| formula | space group | case | method | remark | result |
|---|---|---|---|---|---|
| BaCeMn2O6 | P4/mmm | - | DFT-r2SCAN | - | average DOS within approximately ±0.2 eV of the Fermi level 0.539 states/eV per atom; near-E$_F$ spin polarization 100 %; maximum atom-resolved spin moment 3.099 Bohr magnetons |
| Zr$_3$GeAs | #63 | - | DFT-HSE06 | - | average DOS within approximately ±0.2 eV of the Fermi level 0.502 states/eV per atom; VRH shear modulus G 45.05 GPa; polycrystalline Young's modulus (Hill) 120.2 GPa; ν$_{VRH}$ 0.334; longitudinal wave speed c$_L$ in a polycrystal 5.202 km/s; v$_t$ (polycrystal) 2.599 km/s |
| HfCuGa | #189 | - | r²SCAN+SOC | - | average DOS within approximately ±0.2 eV of the Fermi level 0.256 states/eV per atom |
| IrAg$_6$ | #139 | - | HISS | - | average DOS within approximately ±0.2 eV of the Fermi level 0.405 states/eV per atom |
| CaNiSn | #129 | - | DFT-r2SCAN | - | average DOS within approximately ±0.2 eV of the Fermi level 0.688 states/eV per atom |
| Si$_2$C$_3$ | #74 | (010) in-plane biaxial strain of +1.6% | optB88-vdW | doubtful: the k-mesh, or the interpolation on it, may be too coarse | average DOS within approximately ±0.2 eV of the Fermi level 0.221 states/eV per atom |
| NbIr2Al5 | I4/mmm | - | SCAN+rVV10 | - | average DOS within approximately ±0.2 eV of the Fermi level 0.085 states/eV per atom |
| LaLi$_3$Al$_2$ | #191 | +1% [11$\bar{2}$0] uniaxial strain, lateral dimensions fixed | revTPSS | doubtful: the cells may differ in a second way, such as a distortion that only some of them made, so their differences needn't come from the stated change | average DOS within approximately ±0.2 eV of the Fermi level 0.728 states/eV per atom |
| TaRu$_2$In | #225 | [110], [001] shear strain component = +2.25% | DFT (LDA) | doubtful: the average over energy may be far from the value at the Fermi level itself, and can even change the other way | average DOS within approximately ±0.2 eV of the Fermi level 0.145 states/eV per atom |
| Ti5In2Sn | I4/mmm | - | DFT-r2SCAN | - | average DOS within approximately ±0.2 eV of the Fermi level 0.940 states/eV per atom |
| TiRhAuSn | F-43m | - | HISS | - | average DOS within approximately ±0.2 eV of the Fermi level 0.462 states/eV per atom; avg. Fermi velocity v$_F$ 4.841 10⁵ m/s |
| Sc$_2$Mn$_4$SiGeC$_2$ | #38 | [100], [001] shear strain component = +6.75% | r²SCAN+rVV10 | - | average DOS within approximately ±0.2 eV of the Fermi level 0.417 states/eV per atom; near-E$_F$ spin polarization -12.11 %; maximum atom-resolved spin moment 1.924 Bohr magnetons |
| IrPt$_2$CoAl$_4$ | #65 | - | DFT-HSE06 | - | average DOS within approximately ±0.2 eV of the Fermi level 0.195 states/eV per atom |
| SrLi$_2$Pd | #63 | - | DFT-HSE06 | - | average DOS within approximately ±0.2 eV of the Fermi level 0.333 states/eV per atom; VRH shear modulus G 13.99 GPa; polycrystalline Young's modulus (Hill) 35.58 GPa; ν$_{VRH}$ 0.272; longitudinal wave speed c$_L$ in a polycrystal 3.526 km/s; v$_t$ (polycrystal) 1.973 km/s |
| AlB2-type titanium diboride | #191 | - | MGGAC | - | average DOS within approximately ±0.2 eV of the Fermi level 0.133 states/eV per atom |
| Fe$_2$KSe$_2$ | #139 | - | DFT-PBEsol | - | average DOS within approximately ±0.2 eV of the Fermi level 0.486 states/eV per atom; near-E$_F$ spin polarization 33.47 %; maximum atom-resolved spin moment 2.716 Bohr magnetons; magnetocrystalline anisotropy per atom (positive favours an easy axis over an easy plane) 0.108 meV per atom; MAE per unit volume (positive for easy-axis anisotropy) 0.868 MJ/m³; M$_{orb}$ for the most magnetic atomic species 0.083 Bohr magnetons |
| CdSc2Zr | P4/mmm | +2.25% biaxial strain in the (001) plane | DFT-PBEsol | - | average DOS within approximately ±0.2 eV of the Fermi level 1.008 states/eV per atom; avg. Fermi velocity v$_F$ 2.410 10⁵ m/s; average in-plane stress (σ$_{xx}$ + σ$_{yy}$)/2 (tensile > 0) 1.665 GPa |
| InB2 | P6/mmm | - | DFT-HSE06 | - | average DOS within approximately ±0.2 eV of the Fermi level 0.176 states/eV per atom; avg. Fermi velocity v$_F$ 17.46 10⁵ m/s |
| NbS (niobium monosulfide) | #187 | (0001) in-plane biaxial strain of +0.75% | DFT (LDA) | - | average DOS within approximately ±0.2 eV of the Fermi level 0.586 states/eV per atom; avg. Fermi velocity v$_F$ 5.842 10⁵ m/s; strain energy 1.600 meV per atom; average in-plane stress (σ$_{xx}$ + σ$_{yy}$)/2 (tensile > 0) 2.475 GPa |
| Ta$_2$V$_3$W | #166 | (11$\bar{2}$0) in-plane biaxial strain of +1% | DFT-PBEsol | doubtful: the average over energy may be far from the value at the Fermi level itself, and can even change the other way | average DOS within approximately ±0.2 eV of the Fermi level 0.563 states/eV per atom |
| FeSi-type RhSn | - | - | DFT-PBEsol | - | average DOS within approximately ±0.2 eV of the Fermi level 0.277 states/eV per atom |
| HfZr$_4$Hg | #123 | - | DFT-r2SCAN | - | average DOS within approximately ±0.2 eV of the Fermi level 1.104 states/eV per atom; VRH shear modulus G 38.60 GPa; polycrystalline Young's modulus (Hill) 102.3 GPa; c$_{11}$ 152.1 GPa; c$_{12}$ 48.54 GPa; c$_{13}$ 85.79 GPa |
| Cu$_3$InO$_6$ | #65 | - | DFT-PBEsol | - | average DOS within approximately ±0.2 eV of the Fermi level 0.699 states/eV per atom; near-E$_F$ spin polarization 1.96 %; maximum atom-resolved spin moment 0.185 Bohr magnetons |
| BaAuZn$_2$Ga | #107 | - | v2-sregTM | - | average DOS within approximately ±0.2 eV of the Fermi level 0.549 states/eV per atom |